DFT results

In-doped m-HfO2 (P21/c), 12.5 cat% In, with 3.12% compensating O vacancies, fully relaxed Hf28In4O62 supercell, one special quasi-random structure
functional: r2SCAN+rVV10
remark: not checked against measurements
total energy difference with respect to the polar Pca2_1 polymorph: -38.1 meV per formula unit

tetragonal (P42/nmc) Hf0.5Zr0.5O2 with Al on 6.25% of the cation sites, Ge on 3.12% of the cation sites and compensating vacancies on 1.56% of the O sites, stress-free, one quasi-random Zr15Hf14Al2GeO63 cell
functional: LDA
remark: the same calculation in r2SCAN+rVV10 missed its lab check; the tetragonal cell is distorted, and is tetragonal only on average
total energy difference with respect to the polar Pca2_1 polymorph: -22.0 meV per formula unit

monoclinic (P21/c) Hf0.5Zr0.5O2 with Sc on 18.8% of the cation sites and compensating vacancies on 4.69% of the O sites, stress-free, one quasi-random Hf13Zr13Sc6O61 cell
functional: HSE06 on r2SCAN+rVV10 geometries
remark: not checked against measurements; the polar phase is strongly distorted; a more distorted form of the stress-free polar phase is lower
total energy difference with respect to the polar Pca2_1 polymorph: -62.5 meV per formula unit

Mg-doped m-ZrO2 (P21/c), 9.38 cat% Mg, with 4.69% compensating O vacancies, fully relaxed Zr29Mg3O61 supercell, one special quasi-random structure
functional: PBEsol
remark: not checked against measurements; a more distorted form of the stress-free polar phase is lower
total energy difference with respect to the polar Pca2_1 polymorph: -44.0 meV per formula unit

non-polar orthorhombic (Pbcn) HfO2 with Al on 12.5% of the cation sites and compensating vacancies on 3.12% of the O sites, with the dopants filling adjacent cation planes in turn, normal to the polar phase's b axis, relaxed lattice, Hf28Al4O62 simulation cell
functional: r2SCAN
remark: not checked against measurements
total energy difference with respect to the polar Pca2_1 polymorph: 26.4 meV per formula unit

antipolar orthorhombic (Pbca) HfO2 with Al on 3.12% of the cation sites and Nb on 3.12% of the cation sites, stress-free, one quasi-random Hf30AlNbO64 cell
functional: HSE06 on r2SCAN+rVV10 geometries
remark: not checked against measurements
total energy difference with respect to the polar Pca2_1 polymorph: -6.5 meV per formula unit

antipolar orthorhombic (Pbca) HfO2 with La on 6.25% of the cation sites and Ta on 6.25% of the cation sites, stress-free, one quasi-random Hf28La2Ta2O64 cell
functional: r2SCAN+rVV10
remark: not checked against measurements
total energy difference with respect to the polar Pca2_1 polymorph: -19.0 meV per formula unit

tetragonal (P42/nmc) ZrO2 with La on 3.12% of the cation sites, Ga on 3.12% of the cation sites and compensating vacancies on 1.56% of the O sites, stress-free, one quasi-random Zr30LaGaO63 cell
functional: r2SCAN
remark: the same calculation in r2SCAN+rVV10 missed its lab check
total energy difference with respect to the polar Pca2_1 polymorph: -9.1 meV per formula unit

monoclinic Hf0.25Zr0.75O2 (P21/c), fully relaxed Zr24Hf8O64 supercell, one special quasi-random structure
functional: HSE06 on r2SCAN+rVV10 geometries
remark: not checked against measurements
total energy difference with respect to the polar Pca2_1 polymorph: -63.9 meV per formula unit

monoclinic HfO2 (P21/c) with Y on 6.25% of its metal sites, 1.56% of its O sites vacant as charge compensation and an extra 3.12% vacant without it, fully relaxed Hf30Y2O61 supercell, one special quasi-random structure
functional: HSE06 on r2SCAN+rVV10 geometries
remark: not checked against measurements; an electronic state is unsure
total energy difference with respect to the polar Pca2_1 polymorph: -47.8 meV per formula unit

Gd/Nb co-doped tetragonal ZrO2 (P42/nmc) with 12.5% Gd and 12.5% Nb on the cation sites, fully relaxed Zr24Gd4Nb4O64 supercell, one special quasi-random structure
functional: PBEsol
remark: the same calculation in r2SCAN+rVV10 missed its lab check
total energy difference with respect to the polar Pca2_1 polymorph: -26.0 meV per formula unit

tetragonal (P42/nmc) ZrO2 with La on 12.5% of the cation sites and compensating vacancies on 3.12% of the O sites, with the dopants clustered on neighbouring sites, relaxed lattice, Zr28La4O62 simulation cell
functional: PBEsol
remark: the same calculation in r2SCAN+rVV10 missed its lab check; the polar phase is strongly distorted; the tetragonal cell is distorted, and is tetragonal only on average
total energy difference with respect to the polar Pca2_1 polymorph: -33.2 meV per formula unit

tetragonal (P42/nmc) ZrO2 with Ce on 6.25% of the cation sites, stress-free, one quasi-random Zr30Ce2O64 cell
functional: r2SCAN
remark: the same calculation in r2SCAN+rVV10 missed its lab check
total energy difference with respect to the polar Pca2_1 polymorph: 21.1 meV per formula unit

non-polar orthorhombic (Pbcn) HfO2 with Ce on 12.5% of the cation sites, with the dopants filling adjacent cation planes in turn, normal to the polar phase's c axis, relaxed lattice, Hf28Ce4O64 simulation cell
functional: HSE06 on r2SCAN+rVV10 geometries
remark: not checked against measurements
total energy difference with respect to the polar Pca2_1 polymorph: 2.9 meV per formula unit

Yb-doped m-ZrO2 (P21/c), 18.8 cat% Yb, with 4.69% compensating O vacancies, fully relaxed Zr26Yb6O61 supercell, one special quasi-random structure
functional: PBEsol
remark: not checked against measurements; the polar phase is strongly distorted; the monoclinic phase is strongly distorted
total energy difference with respect to the polar Pca2_1 polymorph: -24.5 meV per formula unit

ZrO2 + 6.25 at.% Gd + 6.25 at.% Nb (cation basis), orthorhombic Pbca, antipolar, fully relaxed Zr28Gd2Nb2O64 supercell, one special quasi-random structure
functional: r2SCAN+rVV10
remark: not checked against measurements
total energy difference with respect to the polar Pca2_1 polymorph: -13.1 meV per formula unit

monoclinic (P21/c) ZrO2 with Sn on 6.25% of the cation sites and uncompensated vacancies on 1.56% of the O sites, stress-free, one quasi-random Zr30Sn2O63 cell
functional: LDA
remark: not checked against measurements
total energy difference with respect to the polar Pca2_1 polymorph: -27.6 meV per formula unit

antipolar orthorhombic (Pbca) Hf0.5Zr0.5O2 doped with 3.12 cat.% Ba, charge-compensated by oxygen vacancies on 1.56% of the O sites, fully relaxed Zr16Hf15BaO63 supercell, one special quasi-random structure
functional: HSE06 on r2SCAN+rVV10 geometries
remark: not checked against measurements
total energy difference with respect to the polar Pca2_1 polymorph: -12.3 meV per formula unit

tetragonal (P42/nmc) Hf0.5Zr0.5O2 with Si on 9.38% of the cation sites, stress-free, one quasi-random Zr15Hf14Si3O64 cell
functional: PBEsol
remark: the same calculation in r2SCAN+rVV10 missed its lab check; the tetragonal cell is distorted, and is tetragonal only on average
total energy difference with respect to the polar Pca2_1 polymorph: -59.3 meV per formula unit

tetragonal (P42/nmc) ZrO2 with Y on 6.25% of the cation sites, Ge on 3.12% of the cation sites and compensating vacancies on 1.56% of the O sites, stress-free, one quasi-random Zr29Y2GeO63 cell
functional: PBEsol
remark: the same calculation in r2SCAN+rVV10 missed its lab check
total energy difference with respect to the polar Pca2_1 polymorph: -26.0 meV per formula unit

antipolar orthorhombic (Pbca) ZrO2 with Sr on 6.25% of the cation sites and compensating vacancies on 3.12% of the O sites, with the dopants filling adjacent cation planes in turn, normal to the polar phase's c axis, relaxed lattice, Zr30Sr2O62 simulation cell
functional: HSE06 on r2SCAN+rVV10 geometries
remark: not checked against measurements
total energy difference with respect to the polar Pca2_1 polymorph: -0.9 meV per formula unit

antipolar o-ZrO2 (Pbca) containing 3.12% La and 3.12% Gd on a cation basis plus compensating V_O on 1.56% of the O sublattice, fully relaxed Zr30LaGdO63 supercell, one special quasi-random structure
functional: r2SCAN
remark: not checked against measurements
total energy difference with respect to the polar Pca2_1 polymorph: -8.6 meV per formula unit

Sc-doped m-HfO2 (P21/c), 12.5 cat% Sc, with 3.12% compensating O vacancies, fully relaxed Hf28Sc4O62 supercell, one special quasi-random structure
functional: r2SCAN
remark: not checked against measurements
total energy difference with respect to the polar Pca2_1 polymorph: -58.5 meV per formula unit

aluminum–gallium co-doped tetragonal ZrO2 (P42/nmc), on 6.25% and 6.25% of cation sites respectively, with 3.12% of O sites vacant as compensation, fully relaxed Zr28Al2Ga2O62 supercell, one special quasi-random structure
functional: HSE06 on r2SCAN+rVV10 geometries
remark: the same calculation in r2SCAN+rVV10 missed its lab check; the polar phase is strongly distorted; the tetragonal cell is distorted, and is tetragonal only on average
total energy difference with respect to the polar Pca2_1 polymorph: -18.2 meV per formula unit